DFT results

Crystal	System	Functional	Remark	Formation energy with H₂(g) as the reference state [eV]
atomic H adsorbed on Mo(110) precovered with 1.1 PhMe per nm²	1.75 nm² cell	RPBE//rev-vdW-DF2	the same calculation in rev-vdW-DF2 missed its lab check on clean surfaces	-0.58